Computed values

r2SCAN predicts that helium interstitial migration in purple plague (Fm3̄m, #225) (He kick-out mechanism on the Al sublattice, rate-limiting saddle for three-dimensional diffusion, 1 Al and 1 Au around He, host Al relaxed off-site) has a shortest He-Al distance of 1.84 Å, a shortest He-Au distance of 2.30 Å, a distance of He from the nearest ideal Al site (a vacated one) of 0.89 Å and a length of He's hop of 2.48 Å.